According to rev-vdW-DF2//r2SCAN+rVV10, the reaction H2(g) + CH3* → H* + CH4(g) (exchange with a surface group; the molecule's H atom bonds to the surface group's C atom, and the rest of the molecule stays on the surface) at a surface In atom on otherwise clean InP(111)A-2×2 (a neighbouring P bears H, 1.80 nm² cell) (remark: not checked against measurements) has an energy of adsorption before reaction, with negative values for bound states of -0.05 eV, a ΔE_rxn from the separated reactants to the separated products of -0.38 eV, an E_rxn with the gaseous product still adsorbed, relative to the separated reactants of -0.51 eV and a product desorption energy of 0.13 eV. According to HSE06-D3(BJ)//r2SCAN+rVV10, the reaction InCl3(g) → InCl2* + Cl* (dissociative adsorption; the two halves go to neighbouring atoms of two dimers in one row) at whichever two nearby dimer atoms give the lowest path (bare Ge and bare Ge) on unpassivated, adsorbate-free Ge(001) surface, 2×1 (2.56 nm² surface cell) (remark: not checked against measurements) has an energy of adsorption before reaction, with negative values for bound states of -2.83 eV. At the RPBE//r2SCAN+rVV10 level, the etch step F2(g) → F (on a further Ge and a further Ge) + F (on the site's neighbour Ge), with the surface's Ge-Ge parted (the first reaction of F2 near the Si-Ge back bond of (*Ge)(*GeF)(*Si)SiF) on Si0.5Ge0.5(100)-(2×1), with one F on each dimer atom (near the site: one Ge that starts bonded to Si at 2.39, Ge at 2.44, Ge at 2.44 and Ge at 2.45 Å, 1.22 nm² cell) (remark: not checked against measurements; one random arrangement of the alloy) shows an energy change on adsorption of the intact reactant (negative if bound) of 0.16 eV and a ΔE (separated reactants → product) of -3.94 eV. At the rev-vdW-DF2//r2SCAN+rVV10 level, the etch step (*Si)(*SiH)2Si• + CH2F2(g) → (*Si)(*SiH)2SiF + CH2F(g) (the dangling bond taking F from CH2F2) on Si(110), with one H on each top Si atom (1.25 nm² cell) (remark: not checked against measurements) shows an energy change on adsorption of the intact reactant (negative if bound) of -0.14 eV, a ΔE (separated reactants → separated products) of -0.49 eV, an energy of reaction from infinitely separated reactants to surface-bound products prior to desorption of -0.60 eV and a desorption energy of the gas-phase product of 0.11 eV. At the ωB97M-V//r2SCAN+rVV10 level, the ligand transfer F* + Hhfac → hfac* + HF, which hands hfac to a top Ga atom (originally bonded to 5 F) on fivefold site on the (01-12) surface of GaF3 (2.01 nm² surface cell) (remark: not checked against measurements) shows an energy of adsorption before the reaction step (negative if bound) of -1.61 eV, a ΔE_rxn (separated reactants → separated products) of -1.04 eV, an energy change from the separated reactants to the products as adsorbed, desorption not included of -1.19 eV and an E_des of the gaseous product of 0.15 eV. According to r2SCAN+rVV10, the reaction H2 → H* + H* (dissociative adsorption) on clean Al(111) (1.10 nm² surface cell) (remark: not checked against measurements) has an energy of adsorption before reaction, with negative values for bound states of -0.03 eV and a reaction energy ΔE, separated reactants → product of 0.42 eV. At the rev-vdW-DF2//r2SCAN+rVV10 level, the reaction N-H* + B(OEt)3 → N-B(OEt)2* + EtOH (first ligand exchange) on β-Si3N4(0001) with respective NH2 and NH surface densities of 6.0 and 6.0 nm⁻² (1.50 nm² supercell) (remark: not checked against measurements) shows an energy change on reactant adsorption (adsorbed minus separated) of -0.68 eV, a ΔE_rxn (separated reactants → separated products) of 0.10 eV, a reaction energy from separated reactants to separated products at the most favorable site found of 0.00 eV, a net energy change for adsorption plus surface reaction, starting from separated reactants and excluding product desorption of -0.34 eV and a gaseous product desorption energy of 0.45 eV. According to RPBE//r2SCAN+rVV10, the ligand transfer F* + HBr → Br* + HF, which hands Br to a top Hf atom (originally bonded to 6 F) on HfF4(100) (1.52 nm² cell) (remark: not checked against measurements) has an energy of adsorption before the reaction step (negative if bound) of 0.21 eV, a ΔE_rxn (separated reactants → separated products) of 0.41 eV, an energy change from the separated reactants to the products as adsorbed, desorption not included of 0.45 eV and an E_des of the gaseous product of -0.04 eV. According to r2SCAN+rVV10, the reaction O-SiH2(NHtBu)* + iPrOH → O-SiH2(OiPr)* + tBuNH2 (co-reactant's ligand exchange; following O-H* + SiH2(NHtBu)2 → O-SiH2(NHtBu)* + tBuNH2; the grafted Si is bonded to one O of the surface) on α-cristobalite SiO2(101) with 4.9 single silanols per nm² (1.63 nm² cell) (remark: not checked against measurements) has an energy change on reactant adsorption (adsorbed minus separated) of -0.92 eV, a ΔE_rxn (separated reactants → separated products) of -0.18 eV and a reaction energy from separated reactants to separated products at the most favorable site found of -0.34 eV. According to ωB97M-V//r2SCAN+rVV10, the reaction H2O(g) + H* → OH* + H2(g) (exchange with a surface group; the molecule's H atom bonds to the surface group's H atom, and the rest of the molecule stays on the surface) at a surface In atom on otherwise clean InN(11-20) surface (1.40 nm² surface cell) (remark: not checked against measurements) has an energy of adsorption before reaction, with negative values for bound states of -1.51 eV, a ΔE_rxn from the separated reactants to the separated products of 0.24 eV, an E_rxn with the gaseous product still adsorbed, relative to the separated reactants of 0.07 eV and a product desorption energy of 0.17 eV. According to HSE06-D3(BJ)//r2SCAN+rVV10, the ligand transfer F* + Hhfac → hfac* + HF, which hands hfac to a top Sn atom (originally bonded to 5 O and 1 F) on rutile-structured SnO2(110) after surface fluorination to 9.3 F/nm² (1.29 nm² surface cell) (remark: not checked against measurements; sensitive to the slab's thickness) has an energy of adsorption before the reaction step (negative if bound) of -0.53 eV, an energy change from the separated reactants to the products as adsorbed, desorption not included of 0.17 eV and a ΔE (separated reactants → separated products, most stable surface structure found) of 0.39 eV. At the HSE06-D3(BJ)//r2SCAN+rVV10 level, the etch step SF6(g) → F (on 1 Hf) + SF5 (on 1 Hf and 1 O) (SF6 breaking its S-F bond) on a-HfO2 surface, no adsorbates (1.19 nm² surface cell) (remark: not checked against measurements; one patch of a glass that a learned potential made) shows an energy of adsorption before the reaction step (negative if bound) of -0.45 eV, a ΔE_rxn (separated reactants → product) of -1.94 eV and a ΔE of the same dissociation (separated reactants → most stable product found, not necessarily bonded as written) of -2.20 eV. At the HSE06-D3(BJ)//r2SCAN+rVV10 level, the reaction ZnEt2 → ZnEt* + Et* (dissociative adsorption) on InGaZnO4 (amorphous, bare surface) (1.16 nm² supercell) (remark: not checked against measurements; one patch of a glass that a learned potential made) shows an energy change on reactant adsorption (adsorbed minus separated) of -1.66 eV, a product energy relative to the isolated reactants of -2.04 eV and a ΔE_rxn relative to the separated reactants, best site found of -2.60 eV. At the RPBE//r2SCAN+rVV10 level, the ligand transfer O* + SF4 → O-SF3* + F*, which hands F to a top Ti atom (originally bonded to 5 O) on bare (110) surface of rutile TiO2 (1.15 nm² surface cell) (remark: not checked against measurements; sensitive to the slab's thickness) shows an energy of adsorption before the reaction step (negative if bound) of 0.18 eV and a ΔE_rxn (separated reactants → product) of -0.53 eV. According to HSE06-D3(BJ)//r2SCAN+rVV10, the ligand transfer F* + HCl → Cl* + HF, which hands Cl to a top Sc atom (originally bonded to 6 F) on ScF3(100) surface at a six-coordinate site (1.62 nm² surface cell) (remark: not checked against measurements) has an energy of adsorption before the reaction step (negative if bound) of -0.22 eV, a ΔE_rxn (separated reactants → separated products) of 0.08 eV, an energy change from the separated reactants to the products as adsorbed, desorption not included of -1.07 eV, an E_des of the gaseous product of 1.16 eV and a ΔE (separated reactants → separated products, most stable surface structure found) of 0.04 eV. According to HSE06-D3(BJ)//r2SCAN+rVV10, the ligand transfer F* + SiF2Cl2 → Cl* + SiF3Cl, which hands Cl to a top Zn atom (originally bonded to 4 F and 1 O) on fluorinated wurtzite ZnO (10-10) surface with an F coverage of 11.9 nm⁻² (1.34 nm² surface cell) (remark: not checked against measurements; the surface is metastable, as it has a lower form) has an energy of adsorption before the reaction step (negative if bound) of -0.47 eV, a ΔE_rxn (separated reactants → separated products) of -1.12 eV, an energy change from the separated reactants to the products as adsorbed, desorption not included of -1.54 eV and an E_des of the gaseous product of 0.41 eV.